Calculated properties

With r²SCAN+rVV10, we obtain for one He atom in GeS₂ glass (saddle-point configuration at one amorphous cell's bottleneck, nearest atom 2.25 Å from the bottleneck center in the gas-free matrix, minimum penetrant–matrix distance He–S 2.66 Å) (remark: a learned potential made the glass) a highest harmonic vibrational wavenumber of the guest in the rigid glass of 400 cm^-1 and a guest harm. vib. freq. (2nd highest, glass fixed) of 240 cm^-1.
Calculations on a H interstitial defect next to substitutional P on the N site in wurtzite GaN (#186) (charge +1, Cs symmetry, local vibrational mode: the 6th highest of 6 found about its light atoms, mostly of atoms other than the defect's H, in a phonon gap) with r²SCAN (remark: the structure may be metastable in r2SCAN) yield a kinetic energy fraction of the mode localized on a P atom near the defect of 0.40, a modal KE fraction (N neighbour, 1.02 Å from defect H) of 0.26, a modal KE fraction (nearby Ga, higher value of 2) of 0.12, a modal KE fraction (nearby Ga, lower value of 2) of 0.04, a fraction of the mode's kinetic energy on a Ga atom 1.88 Å from the defect's H atom of 0.04 and a fraction of the mode's kinetic energy localized on the defect's H atom of 0.02.